Calculated properties

## Ga2Zn2ScTh (P-3m1)
r2SCAN results
D(E_F): 0.45 per eV per atom

## SnGa3Cu4Sr2 (P-4m2)
r2SCAN results
D(E_F): 0.42 per eV per atom